Simulation summary

## 2×2 adatom structure of clean Ge(111), reaction SiHCl3(g) → SiHCl2* + Cl* (dissociative adsorption; SiHCl2 goes to the Ge adatom and Cl to the Ge rest atom) at an adatom and the nearest rest atom (bare Ge and bare Ge), 1.66 nm² cell
transition-state theory on r²SCAN+rVV10 results
remark: this method missed its lab check on barriers
log10 of the rate of crossing the barrier in s⁻¹ (from the gas at 1 Torr, per free site, 300 °C): -6.3
log10 of the rate of crossing the barrier in s⁻¹ (from the gas at 1 Torr, per free site, 400 °C): -5.1
log10 of the rate of crossing the barrier in s⁻¹ (from the gas at 1 Torr, per free site, 500 °C): -4.2
log10 of the rate constant of crossing the barrier in s⁻¹ (from the adsorbed state, 300 °C): 1.1
log10 of the rate constant of crossing the barrier in s⁻¹ (from the adsorbed state, 400 °C): 2.8
log10 of the rate constant of crossing the barrier in s⁻¹ (from the adsorbed state, 500 °C): 4.0

## H-terminated Si(111) with one H per top-layer Si atom, etch step (*Si)2Si(OH)2 + HF(g) → (*Si)SiF(OH)2 + *SiH (HF breaking the Si-Si back bond; once the site has reacted with 1 H2O), 1.15 nm² cell
transition-state theory on HSE06-D3(BJ)//r²SCAN+rVV10 results
remark: r2SCAN+rVV10 missed its lab check on barriers
log10 of the rate of crossing the barrier in s⁻¹ (from the gas at 1 Torr, per free site, 25 °C): -17.1
log10 of the rate of crossing the barrier in s⁻¹ (from the gas at 1 Torr, per free site, 250 °C): -8.8
log10 of the rate of crossing the barrier in s⁻¹ (from the gas at 1 Torr, per free site, 600 °C): -4.2
log10 of the rate constant of crossing the barrier in s⁻¹ (from the adsorbed state, 25 °C): -14.6
log10 of the rate constant of crossing the barrier in s⁻¹ (from the adsorbed state, 250 °C): -3.0
log10 of the rate constant of crossing the barrier in s⁻¹ (from the adsorbed state, 600 °C): 3.2

## Si(001)-(2×1) with SB steps having rebonded edges and H passivation away from the reaction site, reaction GeH4(g) → GeH3* + H* (dissociative adsorption) at two neighbouring rebonded atoms at a step's foot (bare Ge and bare Ge), 4.73 nm² cell
transition-state theory on r²SCAN+rVV10 results
remark: this method missed its lab check on barriers
log10 of the rate of crossing the barrier in s⁻¹ (from the gas at 1 Torr, per free site, 400 °C): 3.9
log10 of the rate of crossing the barrier in s⁻¹ (from the gas at 1 Torr, per free site, 600 °C): 3.8
log10 of the rate of crossing the barrier in s⁻¹ (from the gas at 1 Torr, per free site, 800 °C): 3.7
log10 of the rate of crossing the barrier in s⁻¹ (from the gas at 1 Torr, per free site, 1000 °C): 3.7
log10 of the rate constant of crossing the barrier in s⁻¹ (from the adsorbed state, 400 °C): 11.2
log10 of the rate constant of crossing the barrier in s⁻¹ (from the adsorbed state, 600 °C): 11.4

## β-phase Si3N4(0001) with mixed surface termination, 6.0 NH2 plus 6.0 NH per nm², etch step (*N)2(*NH)SiF + CH2F2(g) → (*N)2SiF2 + *NH(CH2F) (CH2F2 breaking the Si-N back bond (to *NH)), 1.50 nm² cell
transition-state theory on r²SCAN+rVV10 results
remark: this method missed its lab check on barriers
log10 of the rate of crossing the barrier in s⁻¹ (from the gas at 1 Torr, per free site, 25 °C): -60.0
log10 of the rate of crossing the barrier in s⁻¹ (from the gas at 1 Torr, per free site, 250 °C): -34.0
log10 of the rate of crossing the barrier in s⁻¹ (from the gas at 1 Torr, per free site, 600 °C): -20.0
log10 of the rate constant of crossing the barrier in s⁻¹ (from the adsorbed state, 25 °C): -54.0
log10 of the rate constant of crossing the barrier in s⁻¹ (from the adsorbed state, 250 °C): -26.5
log10 of the rate constant of crossing the barrier in s⁻¹ (from the adsorbed state, 600 °C): -11.8